Calculated properties

B6 Ta1 W2 [#166], uniaxial strain ∥ [11-20]: -0.5% by mBEEF => average volume per atom 8.7 Å³ per atom
Cd1 La2 O6 Si1 [#148] by MACE-MPA-0 (machine-learned potential) => average volume per atom 12.6 Å³ per atom